First-principles data

NiAs-type IrSn [P63/mmc] by PW91 => density of electronic states g(E) within roughly 0.2 eV on either side of the Fermi level 0.424 states/eV per atom, average band velocity magnitude at EF 7.040 10⁵ m/s
PbSnTe2 [Pmma], +1% biaxial strain in the (001) plane, other dimensions held by PBEsol (remark: doubtful) => density of electronic states g(E) within roughly 0.2 eV on either side of the Fermi level 0.111 states/eV per atom
Li2AuGe [F-43m], +1.6% strain along [001], no Poisson relaxation by PBE => density of electronic states g(E) within roughly 0.2 eV on either side of the Fermi level 0.268 states/eV per atom, average band velocity magnitude at EF 9.426 10⁵ m/s, strain energy 0.824 meV/atom, longitudinal stress in uniaxial tension (+) or compression (−) 1.159 GPa
AuO2F6 [P-1], -3% strain along [100], no Poisson relaxation by PBEsol+D3(BJ) (remark: doubtful: the average over energy may be far from the value at the Fermi level itself, and can even change the other way) => density of electronic states g(E) within roughly 0.2 eV on either side of the Fermi level 0.883 states/eV per atom
MgLi [R-3m] by r2SCAN+rVV10 => density of electronic states g(E) within roughly 0.2 eV on either side of the Fermi level 0.371 states/eV per atom, average band velocity magnitude at EF 9.385 10⁵ m/s
Sr2CuO2I2, ultrathin sheet, ε_biax = +0.5% in plane by PBEsol (remark: doubtful) => density of electronic states g(E) within roughly 0.2 eV on either side of the Fermi level 0.186 states/eV per atom
ZrTiN2 [R-3m], +3% biaxial strain in the (0001) plane, other dimensions held by r2SCAN => density of electronic states g(E) within roughly 0.2 eV on either side of the Fermi level 0.377 states/eV per atom
WP2 [I4/mmm], on the lattice of WAs2 by r2SCAN+rVV10 => density of electronic states g(E) within roughly 0.2 eV on either side of the Fermi level 0.714 states/eV per atom, average band velocity magnitude at EF 5.124 10⁵ m/s
Sn4PbGe3 [Pm], sheared by +2.25% between the [010] and [001] axes by PBE => density of electronic states g(E) within roughly 0.2 eV on either side of the Fermi level 0.106 states/eV per atom
IrCu3 [Cmmm] by PBEsol => density of electronic states g(E) within roughly 0.2 eV on either side of the Fermi level 0.685 states/eV per atom, average band velocity magnitude at EF 3.852 10⁵ m/s
Hf3W2N5 [R-3m] by revPBE => density of electronic states g(E) within roughly 0.2 eV on either side of the Fermi level 0.401 states/eV per atom
MoReSe4 [R3m] by rev-vdW-DF2 => density of electronic states g(E) within roughly 0.2 eV on either side of the Fermi level 0.623 states/eV per atom, DOS spin polarization near EF 15.32 %, maximum atom-resolved spin moment 0.372 Bohr magnetons